Al3Ga3N2P4 in P3m1, no. 156, -3.6% biaxial strain in the (11-20) plane
functional: r2SCAN meta-GGA
volume: 16.1 Å³/atom

C5H4N2O2 in P21/m, at 1 GPa
functional: rVV10
remark: without LO-TO splitting
top optical phonon: 3192 cm-1

Ca3Al2S5Se in R3
functional: SevenNet-l3i5 (machine-learned potential)
elastic constant C11: 22.01 GPa
elastic constant C12: 26.44 GPa
elastic constant C13: 11.93 GPa
elastic constant C33: 54.94 GPa
elastic constant C44: -1.17 GPa

Hf2NiSi2 in C2/m, no. 12, +2.4% biaxial strain in the (001) plane
functional: PET-OMat-S (machine-learned potential)
energy relative to the unstrained cell: 16.46 meV/atom
mean in-plane stress, positive in tension: 6.701 GPa